Q: What does WC give for the (100) surface plane of anti-rutile Ti2N (thickness t = 12.4 Å)?
A: The density of electronic states g(E) within roughly 0.2 eV on either side of the Fermi level is 0.881 states/eV per atom.

Task: estimate the LDA result for the (11-20) surface plane of ScAlO3 (R3c) (thickness t = 10.2 Å).
Answer: theoretical Eg 3.76 eV